Relaxed structures from a DFT study of a Si vacancy near the interface of Si4O5N2 on Si(001)

They can include metastable forms and reference structures, such as a clean host or a free molecule. Learned potentials proposed many of the starting structures, and made any amorphous part.

A periodic cell (H6N22O54Si153, charge -1, net moment 1 μB), relaxed in r2SCAN:
235
Lattice="11.5491 0 0 0 11.5491 0 -0.5436 -0.5228 28.8671" pbc="T T T"
O 10.931 7.288 0.157
O 3.304 11.323 0.321
O 0.399 11.352 0.305
Si 10.305 11.415 0.51
Si 9.318 3.836 0.553
O 5.142 6.025 0.589
Si 4.947 11.249 0.625
Si 2.206 3.559 0.658
Si 4.57 7.538 0.652
Si 5.2 3.279 0.828
Si 9.487 7.445 1
Si 2.27 7.596 1.016
Si 1.849 11.354 1.126
Si 9.561 1.79 1.813
O 5.546 8.072 1.842
Si 5.468 5.237 2.035
Si 1.794 5.53 2.021
Si 9.551 9.577 1.965
Si 5.478 1.455 2.14
Si 1.835 1.831 2.238
Si 9.388 5.511 2.217
Si 5.526 9.664 2.292
Si 1.811 9.428 2.387
Si 7.575 1.725 3.266
Si 11.346 1.863 3.418
Si 7.39 5.606 3.404
Si 11.402 5.563 3.43
Si 7.608 9.654 3.393
Si 3.645 5.563 3.508
Si 11.33 9.463 3.527
Si 3.689 1.727 3.64
Si 3.68 9.571 3.748
Si 7.476 3.658 4.734
Si 7.482 7.609 4.704
Si 7.563 -0.061 4.822
Si 11.337 7.502 4.82
Si 11.339 11.458 4.801
Si 3.679 3.692 4.922
Si 11.361 3.71 4.865
Si 3.68 7.516 4.88
Si 3.62 11.453 5.063
Si 9.383 7.537 6.143
Si 5.636 -0.113 6.232
Si 9.443 -0.092 6.212
Si 1.724 3.692 6.246
Si 5.622 3.683 6.222
Si 9.389 3.715 6.163
Si 1.715 7.541 6.195
Si 5.621 7.559 6.189
Si 1.644 -0.101 6.27
Si 1.675 9.483 7.545
Si 9.405 9.483 7.52
Si 1.69 1.797 7.632
Si 5.593 1.781 7.604
Si 9.406 1.82 7.582
Si 1.714 5.637 7.59
Si 5.617 5.635 7.564
Si 9.382 5.637 7.552
Si 5.587 9.488 7.557
Si 3.649 1.778 8.941
Si 3.663 5.646 8.931
Si 11.316 5.641 8.934
Si 3.616 9.506 8.878
Si 7.497 9.495 8.926
Si 11.318 9.493 8.91
Si 7.489 1.803 8.972
Si 11.314 1.801 8.963
Si 7.495 5.643 8.968
Si 3.628 -0.153 10.288
Si 7.496 -0.137 10.313
Si 11.322 -0.144 10.306
Si 3.642 3.701 10.294
Si 7.435 3.723 10.335
Si 11.314 3.71 10.31
Si 3.616 7.61 10.268
Si 7.472 7.587 10.307
Si 11.325 7.595 10.281
Si 1.713 3.667 11.647
Si 9.373 3.672 11.639
Si 9.41 7.617 11.641
Si 5.521 7.671 11.649
Si 1.713 -0.153 11.668
Si 5.546 -0.12 11.652
Si 9.413 -0.148 11.695
Si 5.506 3.784 11.732
Si 1.695 7.554 11.659
Si 9.35 5.64 12.872
Si 5.532 1.785 13.022
Si 1.669 5.583 12.982
Si 5.329 5.801 13.029
Si 1.711 1.755 13.064
Si 9.395 1.775 13.06
Si 1.756 9.478 13.052
Si 9.401 9.497 13.094
Si 5.607 9.564 13.096
Si 7.392 5.846 14.099
Si 11.23 5.454 14.239
Si -0.226 1.711 14.436
Si 3.65 1.813 14.434
Si 7.443 1.761 14.4
Si -0.181 9.407 14.395
Si 3.683 9.528 14.42
Si 3.404 5.836 14.543
Si 7.518 9.595 14.551
Si 7.251 3.903 15.303
Si -0.125 7.358 15.543
Si 3.603 3.801 15.733
Si 7.367 7.553 15.713
Si -0.204 -0.243 15.798
Si 3.738 -0.12 15.804
Si 11.237 3.619 15.823
Si 7.61 -0.01 16.05
Si 9.018 3.874 16.733
Si 1.865 6.736 16.705
Si 5.568 4.56 16.826
Si 9.438 7.097 16.78
Si 1.747 0.177 16.984
H 1.72 1.674 17.006
Si 1.715 4.284 17.035
Si 5.495 6.951 17.173
Si 5.587 -0.048 17.314
N 9.266 5.432 17.409
Si 9.671 -0.058 17.477
O 8.274 2.77 17.774
O 1.738 7.776 18.008
O 5.991 3.963 18.348
O 5.414 10.127 18.25
N 5.638 1.346 18.426
N 9.825 7.613 18.426
O 10.227 1.098 18.54
O 1.955 3.672 18.548
O 9.492 10.211 18.466
Si 6.867 2.623 18.594
O 6.445 6.845 18.558
Si 9.716 5.981 18.938
Si 1.863 -0.091 19.304
O 11.127 5.357 19.441
Si 9.424 8.91 19.428
Si 1.899 8.308 19.535
N 3.569 -0.129 19.621
O 3.492 8.644 19.642
Si 4.472 9.932 19.581
Si 4.542 1.302 19.787
N 1.059 1.442 19.935
Si 7.198 7.04 19.943
N 1.2 9.913 19.925
Si 10.884 1.274 20.03
Si 1.924 2.998 20.02
N 7.844 8.656 20.044
O 7.385 2.336 20.102
N 8.544 5.913 20.159
O 1.365 7.053 20.509
N 3.487 2.502 20.572
O 7.597 -0.291 20.814
Si 0.468 5.662 20.764
O 10.417 8.975 20.768
O 5.459 9.721 20.848
O 10.663 -0.069 20.897
O 10.16 2.443 20.902
O 1.341 4.26 20.971
H 6.212 6.846 21.009
Si 7.065 9.749 21.081
Si -0.028 10.128 21.123
Si 7.055 1.192 21.223
N 5.375 1.139 21.343
Si 9.075 5.638 21.744
N 10.811 5.864 22.022
H 2.908 0.509 22.097
Si 3.889 1.595 22.069
O 8.682 4.151 22.243
Si 9.272 2.653 22.261
O 7.993 1.664 22.456
O 8.165 6.684 22.593
O 7.367 9.274 22.622
O 0.657 10.322 22.606
Si 7.276 7.815 23.32
O 5.686 7.425 23.374
O 3.966 2.039 23.643
O 10.193 2.428 23.561
H 1.348 4.788 23.71
Si 11.003 6.159 23.709
O 10.818 7.745 24.056
Si 1.054 10.859 24.112
H 7.104 4.379 24.33
N 0.9 5.465 24.313
O 3.258 8.074 24.335
O 2.549 -0.084 24.372
O 9.698 5.531 24.472
O 0.072 0.512 24.558
Si 4.743 7.505 24.686
Si 3.608 1.033 24.911
Si 10.531 1.641 24.922
N 7.866 7.746 24.931
N 0.907 9.468 25.102
N 7.144 4.943 25.168
Si 8.419 6.081 25.313
Si 10.932 8.746 25.333
O 4.944 0.272 25.424
O 4.633 6.018 25.368
O 9.815 9.905 25.444
Si 2.223 8.49 25.536
O 9.255 0.911 25.607
N 5.402 8.615 25.826
O -0.476 2.748 25.961
Si 1.375 5.544 25.968
Si 7.084 8.827 26.039
N 7.296 10.551 26.029
O 3.054 1.943 26.133
Si 5.763 5.135 26.164
O 1.845 7.07 26.228
Si 8.926 11.009 26.247
O 2.502 4.464 26.395
O 2.98 9.379 26.645
Si 5.954 -0.084 26.66
O 10.914 7.898 26.707
N 5.118 3.665 26.793
N 8.891 6.149 26.944
Si 3.423 3.279 27.013
N 0.023 5.24 27.001
Si 4.471 9.099 27.172
O 6.513 1.294 27.313
Si -0.375 3.595 27.329
O 6.314 6.026 27.418
Si 10.481 6.501 27.42
O 7.473 8.377 27.558
O 9.234 11.008 27.843
Si 6.091 2.748 27.935
Si 7.647 6.789 27.947
N 5.111 10.538 27.884
O 0.728 2.824 28.21
O 4.386 7.886 28.219
O 9.883 3.561 28.27
O 7.434 3.454 28.488
H 1.21 7.323 28.528
N 3.199 2.983 28.727

A periodic cell (H6N22O54Si153), relaxed in r2SCAN:
235
Lattice="11.5491 0 0 0 11.5491 0 -0.5436 -0.5228 28.8671" pbc="T T T"
O 10.933 7.299 0.138
O 3.304 11.336 0.322
O 0.402 11.367 0.307
Si 9.317 3.84 0.544
Si 10.307 11.421 0.51
O 5.147 6.043 0.591
Si 4.947 11.264 0.626
Si 2.206 3.575 0.667
Si 4.571 7.554 0.658
Si 5.198 3.295 0.829
Si 9.494 7.452 0.993
Si 2.271 7.614 1.018
Si 1.851 11.371 1.129
Si 9.561 1.799 1.811
O 5.549 8.09 1.847
Si 5.474 5.253 2.035
Si 1.797 5.549 2.023
Si 9.556 9.585 1.965
Si 5.479 1.471 2.141
Si 1.838 1.846 2.244
Si 9.397 5.519 2.21
Si 5.531 9.682 2.294
Si 1.813 9.446 2.391
Si 7.577 1.743 3.266
Si 11.347 1.881 3.418
Si 7.399 5.625 3.401
Si 11.405 5.581 3.429
Si 7.614 9.672 3.397
Si 3.651 5.583 3.507
Si 11.332 9.482 3.531
Si 3.693 1.745 3.643
Si 3.683 9.591 3.75
Si 7.482 3.679 4.732
Si 7.488 7.627 4.706
Si 11.342 -0.069 4.807
Si 7.569 -0.04 4.827
Si 11.341 7.519 4.82
Si 3.685 3.714 4.92
Si 11.365 3.73 4.863
Si 3.686 7.535 4.879
Si 3.624 -0.077 5.066
Si 9.39 7.561 6.146
Si 5.639 -0.09 6.235
Si 9.448 -0.061 6.221
Si 1.729 3.716 6.242
Si 5.628 3.708 6.22
Si 9.395 3.741 6.162
Si 1.72 7.56 6.192
Si 5.625 7.582 6.191
Si 1.651 -0.079 6.274
Si 1.683 9.5 7.543
Si 9.413 9.509 7.521
Si 1.701 1.827 7.629
Si 5.596 1.808 7.604
Si 9.415 1.859 7.593
Si 1.72 5.658 7.589
Si 5.619 5.658 7.566
Si 9.389 5.66 7.555
Si 5.586 9.511 7.56
Si 3.655 1.812 8.945
Si 3.666 5.674 8.935
Si 11.325 5.667 8.936
Si 3.615 9.53 8.886
Si 7.502 9.522 8.92
Si 11.328 9.518 8.909
Si 7.488 1.835 8.975
Si 11.334 1.837 8.968
Si 7.499 5.67 8.966
Si 3.616 -0.118 10.285
Si 7.498 -0.11 10.304
Si 11.352 -0.114 10.298
Si 3.651 3.737 10.307
Si 11.35 3.745 10.325
Si 7.431 3.759 10.341
Si 3.619 7.632 10.278
Si 7.471 7.616 10.302
Si 11.336 7.621 10.281
Si 5.541 -0.097 11.625
Si 9.386 3.668 11.616
Si 9.411 7.638 11.628
Si 1.714 -0.116 11.694
Si 9.435 -0.135 11.659
Si 1.744 3.72 11.694
Si 1.695 7.617 11.672
Si 5.53 7.724 11.653
Si 5.505 3.834 11.761
Si 9.379 5.637 12.83
Si 5.513 1.801 12.993
Si 9.416 1.768 13.037
Si 1.7 5.663 13.022
Si 1.715 1.802 13.101
Si 5.325 5.881 13.071
Si 1.825 9.525 13.079
Si 9.421 9.523 13.074
Si 5.501 9.623 13.092
Si 7.435 5.799 14.07
Si 11.228 5.459 14.226
Si 7.446 1.674 14.331
Si -0.157 9.443 14.376
Si -0.249 1.733 14.469
Si 3.674 1.809 14.456
Si 3.69 9.29 14.549
Si 7.478 9.726 14.451
Si 3.407 6.01 14.653
Si 7.277 3.787 15.224
Si -0.051 7.361 15.501
Si 7.652 7.668 15.512
Si 3.745 -0.187 15.741
Si 3.582 3.861 15.677
Si -0.199 -0.236 15.813
Si 11.22 3.669 15.853
Si 7.597 -0.013 16.069
Si 8.963 3.86 16.73
Si 1.851 6.678 16.665
Si 9.568 7.208 16.731
Si 5.609 4.341 16.794
Si 1.781 0.166 16.957
H 1.755 1.663 16.988
Si 1.71 4.271 17.046
Si 6.841 6.291 17.134
Si 5.545 -0.101 17.303
N 8.828 5.539 17.389
Si 9.671 -0.071 17.477
O 8.264 2.766 17.797
O 1.856 7.769 17.925
O 5.368 10.06 18.225
O 5.961 3.858 18.368
N 9.784 7.604 18.425
N 5.64 1.27 18.45
O 1.982 3.622 18.527
O 9.483 10.187 18.458
O 10.192 1.085 18.551
Si 6.867 2.533 18.626
O 6.476 6.847 18.597
Si 9.562 5.989 18.931
Si 1.853 -0.123 19.273
O 10.971 5.299 19.354
Si 1.893 8.273 19.477
Si 9.418 8.916 19.451
N 3.552 -0.168 19.629
Si 4.454 9.893 19.581
O 3.483 8.595 19.669
Si 4.524 1.259 19.806
N 1.038 1.406 19.914
N 1.181 9.871 19.87
Si 10.864 1.243 20.039
Si 1.902 2.953 20
Si 7.171 7.078 20.042
O 7.388 2.303 20.13
N 7.841 8.668 20.081
N 8.462 5.908 20.191
O 1.281 6.993 20.37
N 3.462 2.473 20.573
Si 0.373 5.619 20.67
O 7.593 -0.291 20.843
O 10.422 8.943 20.77
O 5.453 9.713 20.842
O 10.658 -0.113 20.884
O 10.141 2.404 20.922
O 1.248 4.226 20.887
H 6.1 6.915 21.02
Si 7.05 9.762 21.116
Si -0.011 10.097 21.111
Si 7.035 1.18 21.267
N 5.355 1.124 21.362
Si 9.039 5.625 21.771
N 10.775 5.855 21.978
H 2.889 0.491 22.105
Si 3.863 1.583 22.084
O 8.65 4.133 22.235
Si 9.256 2.638 22.283
O 7.971 1.658 22.496
O 8.117 6.699 22.569
O 7.345 9.283 22.649
O 0.695 10.303 22.575
Si 7.253 7.821 23.345
O 5.667 7.43 23.377
O 3.941 2.04 23.649
O 10.181 2.446 23.578
H 1.33 4.784 23.691
Si 10.993 6.166 23.676
O 10.807 7.754 24.009
Si 1.059 10.848 24.096
H 7.095 4.359 24.337
N 0.882 5.467 24.287
O 3.248 8.079 24.332
O 2.546 -0.09 24.377
O 9.671 5.547 24.425
O 0.06 0.501 24.504
Si 4.728 7.51 24.695
Si 3.599 1.03 24.923
Si 10.537 1.631 24.922
N 7.856 7.744 24.939
N 0.896 9.461 25.083
N 7.13 4.944 25.16
Si 8.408 6.076 25.311
Si 10.918 8.741 25.304
O 4.945 0.277 25.418
O 4.622 6.021 25.369
O 9.804 9.9 25.427
Si 2.211 8.487 25.535
O 9.263 0.904 25.608
N 5.392 8.621 25.829
Si 1.363 5.537 25.949
O -0.445 2.723 25.961
Si 7.074 8.831 26.05
N 7.292 10.552 26.031
O 3.048 1.934 26.147
Si 5.753 5.136 26.164
O 1.835 7.061 26.214
Si 8.925 11.004 26.247
O 2.489 4.453 26.368
O 2.964 9.377 26.644
Si 5.952 -0.076 26.66
O 10.904 7.878 26.665
N 5.11 3.667 26.789
N 8.886 6.138 26.936
Si 3.414 3.282 27.013
N 0.013 5.23 26.982
Si 4.458 9.11 27.174
O 6.511 1.301 27.311
Si -0.374 3.584 27.325
O 6.31 6.031 27.411
Si 10.477 6.493 27.405
O 7.473 8.375 27.561
O 9.241 10.997 27.839
Si 6.086 2.754 27.935
Si 7.646 6.785 27.946
N 5.102 10.549 27.88
O 0.724 2.831 28.224
O 9.871 3.546 28.245
O 4.383 7.899 28.223
O 7.426 3.466 28.49
H 1.212 7.338 28.528
N 3.195 3.003 28.73

A periodic cell (H6N22O54Si153, charge +1, net moment 1 μB), relaxed in r2SCAN:
235
Lattice="11.5491 0 0 0 11.5491 0 -0.5436 -0.5228 28.8671" pbc="T T T"
O 10.933 7.296 0.145
O 3.305 11.333 0.323
O 0.402 11.362 0.307
Si 9.315 3.839 0.545
Si 10.307 11.419 0.506
O 5.149 6.037 0.591
Si 4.947 11.261 0.624
Si 2.205 3.57 0.666
Si 4.572 7.548 0.656
Si 5.198 3.29 0.827
Si 9.491 7.449 0.994
Si 2.271 7.607 1.013
Si 1.85 11.365 1.125
Si 9.56 1.796 1.808
O 5.543 8.082 1.853
Si 5.473 5.247 2.032
Si 1.795 5.544 2.021
Si 9.554 9.582 1.96
Si 5.479 1.466 2.14
Si 1.837 1.84 2.241
Si 9.394 5.516 2.212
Si 5.529 9.676 2.29
Si 1.813 9.438 2.385
Si 7.577 1.737 3.261
Si 11.345 1.874 3.413
Si 7.396 5.62 3.4
Si 11.404 5.575 3.426
Si 7.613 9.667 3.389
Si 3.649 5.578 3.503
Si 11.331 9.475 3.524
Si 3.692 1.74 3.638
Si 3.681 9.585 3.745
Si 7.48 3.671 4.726
Si 7.486 7.623 4.699
Si 11.341 -0.077 4.798
Si 7.567 -0.047 4.819
Si 11.34 7.514 4.814
Si 3.683 3.708 4.914
Si 11.364 3.722 4.858
Si 3.685 7.53 4.873
Si 3.623 -0.083 5.059
Si 9.388 7.554 6.137
Si 5.638 -0.098 6.225
Si 9.447 -0.072 6.211
Si 1.728 3.709 6.235
Si 5.626 3.7 6.213
Si 9.392 3.732 6.155
Si 1.719 7.552 6.184
Si 5.623 7.576 6.183
Si 1.649 -0.087 6.265
Si 9.387 5.652 7.543
Si 1.68 9.492 7.533
Si 9.412 9.5 7.512
Si 1.699 1.817 7.62
Si 5.594 1.798 7.594
Si 9.412 1.845 7.582
Si 1.718 5.652 7.58
Si 5.618 5.651 7.555
Si 5.587 9.505 7.551
Si 3.653 1.803 8.934
Si 3.666 5.663 8.924
Si 11.322 5.657 8.923
Si 3.613 9.522 8.873
Si 7.501 9.514 8.911
Si 11.327 9.508 8.899
Si 7.486 1.825 8.963
Si 11.331 1.826 8.954
Si 7.498 5.66 8.954
Si 3.614 -0.13 10.275
Si 7.503 -0.119 10.295
Si 11.341 -0.124 10.285
Si 3.65 3.725 10.295
Si 7.436 3.748 10.327
Si 11.341 3.733 10.307
Si 3.617 7.625 10.263
Si 7.476 7.605 10.288
Si 11.329 7.609 10.268
Si 5.54 -0.095 11.61
Si 9.386 3.661 11.607
Si 9.409 7.628 11.623
Si 5.531 7.693 11.633
Si 1.709 -0.106 11.676
Si 9.434 -0.137 11.659
Si 1.734 3.702 11.666
Si 5.51 3.813 11.74
Si 1.693 7.584 11.651
Si 9.38 5.627 12.822
Si 5.525 1.793 12.993
Si 9.417 1.768 13.034
Si 1.688 5.632 13
Si 1.741 9.509 13.037
Si 1.702 1.802 13.096
Si 5.347 5.851 13.051
Si 9.411 9.517 13.064
Si 5.576 9.597 13.056
Si 7.445 5.786 14.071
Si 11.227 5.454 14.222
Si 7.454 1.669 14.335
Si 3.67 1.835 14.432
Si -0.19 9.444 14.394
Si 3.667 9.58 14.391
Si -0.252 1.741 14.473
Si 7.497 9.717 14.476
Si 3.421 5.927 14.594
Si 7.292 3.78 15.232
Si -0.059 7.357 15.496
Si 7.662 7.653 15.513
Si 3.6 3.855 15.705
Si -0.21 -0.226 15.816
Si 3.735 -0.094 15.809
Si 11.226 3.679 15.86
Si 7.604 -0.009 16.077
Si 8.971 3.861 16.745
Si 1.837 6.711 16.678
Si 9.572 7.207 16.747
Si 5.636 4.345 16.804
Si 1.745 0.189 16.988
H 1.709 1.685 17.002
Si 1.722 4.279 17.051
Si 6.868 6.288 17.154
Si 5.568 -0.091 17.33
N 8.83 5.541 17.4
Si 9.673 -0.067 17.494
O 8.273 2.767 17.809
O 1.831 7.795 17.933
O 5.365 10.061 18.222
O 5.97 3.86 18.375
N 9.785 7.61 18.433
N 5.651 1.277 18.463
O 1.985 3.638 18.532
O 9.481 10.188 18.462
O 10.203 1.09 18.555
Si 6.879 2.537 18.645
O 6.487 6.855 18.605
Si 9.568 5.994 18.948
Si 1.853 -0.11 19.302
O 10.982 5.309 19.356
Si 1.889 8.288 19.496
Si 9.417 8.92 19.464
N 3.557 -0.159 19.625
Si 4.455 9.898 19.586
O 3.483 8.602 19.658
Si 4.529 1.268 19.821
N 1.041 1.419 19.925
N 1.183 9.884 19.889
Si 1.908 2.966 20.012
Si 10.866 1.254 20.052
O 7.394 2.308 20.146
Si 7.174 7.08 20.06
N 7.841 8.672 20.09
N 8.465 5.908 20.2
O 1.283 7.003 20.376
N 3.468 2.482 20.576
Si 0.375 5.628 20.683
O 7.592 -0.286 20.847
O 10.425 8.95 20.775
O 5.455 9.718 20.841
O 10.656 -0.105 20.888
O 10.138 2.415 20.926
O 1.254 4.237 20.891
H 6.093 6.916 21.024
Si 7.051 9.767 21.128
Si -0.014 10.107 21.129
Si 7.039 1.183 21.284
N 5.357 1.13 21.371
Si 9.04 5.629 21.787
N 10.776 5.86 21.983
H 2.888 0.502 22.104
Si 3.866 1.591 22.097
O 8.647 4.136 22.242
Si 9.258 2.644 22.295
O 7.977 1.66 22.509
O 8.114 6.713 22.562
O 0.692 10.313 22.586
O 7.342 9.29 22.657
O 5.666 7.432 23.379
Si 7.25 7.826 23.355
O 10.193 2.449 23.58
O 3.943 2.045 23.658
H 1.291 4.739 23.715
Si 10.997 6.168 23.686
O 10.815 7.754 24.018
Si 1.06 10.854 24.112
H 7.094 4.358 24.34
N 0.883 5.464 24.291
O 3.249 8.082 24.334
O 2.551 -0.088 24.377
O 9.664 5.55 24.416
O 0.066 0.508 24.518
Si 4.727 7.509 24.698
Si 3.601 1.03 24.932
Si 10.539 1.635 24.93
N 7.858 7.744 24.944
N 0.897 9.465 25.091
N 7.129 4.945 25.162
Si 8.407 6.074 25.315
Si 10.921 8.744 25.313
O 4.948 0.278 25.421
O 4.621 6.02 25.37
O 9.806 9.902 25.426
Si 2.213 8.489 25.538
O 9.26 0.907 25.605
N 5.394 8.619 25.831
O -0.451 2.732 25.966
Si 1.364 5.537 25.954
N 7.293 10.551 26.032
Si 7.075 8.83 26.055
O 3.045 1.933 26.152
Si 5.751 5.136 26.165
O 1.832 7.063 26.213
Si 8.925 11.006 26.245
O 2.489 4.453 26.373
O 2.966 9.376 26.649
Si 5.955 -0.077 26.663
O 10.902 7.882 26.675
N 5.109 3.666 26.791
N 8.888 6.137 26.939
Si 3.414 3.282 27.016
N 0.015 5.232 26.989
Si 4.46 9.108 27.175
O 6.515 1.3 27.314
Si -0.374 3.588 27.332
O 6.309 6.03 27.412
Si 10.478 6.495 27.411
O 7.475 8.374 27.567
O 9.242 11 27.837
Si 6.087 2.753 27.933
Si 7.645 6.782 27.946
N 5.105 10.548 27.882
O 0.722 2.827 28.227
O 4.386 7.899 28.227
O 9.872 3.552 28.254
O 7.424 3.467 28.493
H 1.21 7.331 28.524
N 3.194 3 28.733

A periodic cell (H6N22O54Si153, charge +2), relaxed in r2SCAN:
235
Lattice="11.5491 0 0 0 11.5491 0 -0.5436 -0.5228 28.8671" pbc="T T T"
O 10.93 7.291 0.149
O 3.305 11.329 0.33
O 0.4 11.356 0.312
Si 9.312 3.836 0.542
Si 10.306 11.415 0.503
O 5.152 6.031 0.594
Si 4.947 11.258 0.621
Si 2.204 3.565 0.666
Si 4.572 7.541 0.657
Si 5.197 3.284 0.824
Si 9.487 7.443 0.993
Si 2.269 7.598 1.011
Si 1.849 11.36 1.126
Si 9.558 1.791 1.805
O 5.538 8.075 1.86
Si 5.474 5.239 2.032
Si 1.794 5.536 2.025
Si 9.55 9.576 1.958
Si 5.48 1.462 2.14
Si 1.835 1.834 2.243
Si 9.393 5.51 2.212
Si 5.527 9.67 2.291
Si 1.81 9.429 2.383
Si 7.578 1.731 3.258
Si 11.342 1.869 3.41
Si 7.397 5.613 3.4
Si 11.401 5.567 3.426
Si 7.612 9.662 3.387
Si 3.648 5.571 3.502
Si 11.327 9.47 3.519
Si 3.691 1.734 3.635
Si 3.677 9.579 3.743
Si 7.481 3.663 4.725
Si 7.486 7.618 4.695
Si 7.567 -0.052 4.816
Si 11.34 -0.083 4.793
Si 11.34 7.507 4.81
Si 3.683 3.7 4.912
Si 11.36 3.713 4.859
Si 3.685 7.521 4.868
Si 3.622 -0.089 5.055
Si 9.386 7.55 6.131
Si 5.638 -0.104 6.219
Si 9.445 -0.078 6.207
Si 1.727 3.704 6.231
Si 5.626 3.694 6.209
Si 9.39 3.724 6.157
Si 1.719 7.548 6.178
Si 5.623 7.571 6.177
Si 1.646 -0.093 6.258
Si 5.618 5.644 7.548
Si 9.388 5.646 7.536
Si 1.68 9.486 7.524
Si 5.588 9.499 7.542
Si 9.414 9.495 7.506
Si 1.699 1.809 7.612
Si 5.595 1.79 7.588
Si 9.412 1.832 7.584
Si 1.718 5.645 7.574
Si 3.652 1.801 8.924
Si 3.668 5.657 8.914
Si 7.499 5.655 8.944
Si 11.322 5.655 8.915
Si 3.614 9.516 8.859
Si 7.5 9.509 8.903
Si 11.327 9.504 8.891
Si 7.477 1.818 8.964
Si 11.335 1.825 8.951
Si 3.617 7.621 10.248
Si 3.612 -0.14 10.263
Si 7.506 -0.133 10.296
Si 11.337 -0.131 10.28
Si 3.651 3.719 10.287
Si 7.441 3.743 10.319
Si 11.341 3.733 10.301
Si 7.484 7.599 10.275
Si 11.325 7.606 10.259
Si 5.527 -0.089 11.605
Si 9.388 3.661 11.603
Si 1.693 7.575 11.631
Si 9.41 7.625 11.62
Si 5.533 7.677 11.61
Si 1.711 -0.085 11.662
Si 9.433 -0.136 11.661
Si 1.736 3.707 11.655
Si 5.514 3.806 11.726
Si 9.385 5.626 12.817
Si 5.532 1.791 12.995
Si 9.419 1.772 13.032
Si 1.69 5.634 12.993
Si 5.362 5.839 13.033
Si 1.714 9.499 13.018
Si 5.616 9.568 13.043
Si 1.698 1.81 13.095
Si 9.412 9.515 13.058
Si 7.451 5.786 14.068
Si 11.232 5.457 14.22
Si 7.459 1.673 14.339
Si 3.667 9.729 14.279
Si 3.668 1.857 14.419
Si -0.2 9.454 14.403
Si -0.254 1.749 14.474
Si 7.513 9.719 14.491
Si 3.435 5.944 14.561
Si 7.297 3.784 15.233
Si -0.068 7.362 15.49
Si 7.663 7.649 15.511
Si 3.608 3.883 15.713
Si -0.212 -0.214 15.818
Si 3.735 -0.077 15.835
Si 11.227 3.688 15.863
Si 7.612 -0.001 16.081
Si 1.8 6.726 16.709
Si 8.973 3.866 16.751
Si 5.648 4.353 16.809
Si 9.57 7.211 16.757
Si 1.733 0.194 17.002
H 1.711 1.691 16.995
Si 1.723 4.284 17.058
Si 6.881 6.292 17.167
Si 5.586 -0.089 17.344
N 8.832 5.546 17.405
Si 9.677 -0.06 17.506
O 8.275 2.769 17.808
O 1.801 7.813 17.947
O 5.367 10.061 18.218
O 5.973 3.86 18.375
N 9.785 7.616 18.435
N 5.656 1.28 18.464
O 1.992 3.637 18.53
O 9.482 10.191 18.462
O 10.209 1.098 18.558
O 6.494 6.862 18.61
Si 6.884 2.54 18.652
Si 9.572 5.999 18.958
Si 1.856 -0.104 19.32
O 10.99 5.32 19.355
Si 1.884 8.299 19.516
Si 9.416 8.925 19.472
N 3.561 -0.154 19.619
O 3.482 8.606 19.649
Si 4.457 9.9 19.588
Si 4.533 1.272 19.828
N 1.043 1.424 19.929
N 1.185 9.895 19.903
Si 1.913 2.971 20.018
Si 10.867 1.262 20.062
O 7.399 2.309 20.15
Si 7.176 7.082 20.071
N 7.841 8.675 20.095
N 8.467 5.91 20.205
O 1.285 7.01 20.387
N 3.472 2.485 20.578
Si 0.377 5.633 20.693
O 7.593 -0.284 20.846
O 10.428 8.954 20.777
O 5.456 9.721 20.84
O 10.653 -0.1 20.89
O 10.141 2.423 20.93
O 1.258 4.242 20.889
H 6.088 6.918 21.027
Si 7.051 9.771 21.135
Si -0.018 10.113 21.142
Si 7.044 1.184 21.291
N 5.361 1.132 21.373
Si 9.04 5.631 21.796
N 10.777 5.861 21.987
H 2.893 0.502 22.103
Si 3.87 1.592 22.104
O 8.643 4.138 22.244
Si 9.26 2.649 22.303
O 7.981 1.66 22.513
O 8.111 6.721 22.558
O 0.688 10.315 22.595
O 7.34 9.294 22.662
O 5.664 7.436 23.38
Si 7.247 7.829 23.361
O 10.195 2.454 23.585
O 3.946 2.045 23.663
H 1.276 4.719 23.729
Si 10.998 6.168 23.693
O 10.819 7.753 24.024
Si 1.059 10.855 24.122
H 7.093 4.353 24.342
N 0.883 5.461 24.295
O 3.246 8.084 24.337
O 2.551 -0.087 24.377
O 9.659 5.551 24.412
O 0.064 0.509 24.521
Si 4.723 7.509 24.7
Si 3.6 1.028 24.937
Si 10.538 1.636 24.935
N 7.857 7.742 24.947
N 0.896 9.467 25.1
N 7.126 4.944 25.162
Si 8.404 6.072 25.317
Si 10.92 8.745 25.319
O 4.947 0.276 25.425
O 4.617 6.019 25.37
O 9.804 9.902 25.426
Si 2.212 8.489 25.543
O 9.258 0.908 25.608
N 5.393 8.616 25.835
O -0.448 2.731 25.969
Si 1.363 5.537 25.958
N 7.292 10.549 26.034
Si 7.074 8.828 26.059
O 3.042 1.931 26.156
Si 5.747 5.135 26.164
O 1.828 7.062 26.216
Si 8.924 11.005 26.243
O 2.487 4.452 26.381
Si 5.956 -0.079 26.664
O 10.898 7.884 26.682
O 2.964 9.373 26.657
N 5.107 3.664 26.792
N 8.886 6.133 26.94
Si 3.412 3.28 27.016
N 0.014 5.232 26.994
Si 4.46 9.105 27.178
O 6.517 1.297 27.316
Si -0.376 3.588 27.333
O 6.305 6.027 27.413
Si 10.475 6.494 27.413
O 7.473 8.371 27.571
O 9.241 10.998 27.837
Si 6.086 2.75 27.93
Si 7.641 6.779 27.945
N 5.105 10.545 27.885
O 0.717 2.825 28.233
O 4.387 7.899 28.235
O 9.869 3.548 28.255
O 7.419 3.467 28.498
H 1.208 7.324 28.524
N 3.192 2.995 28.735
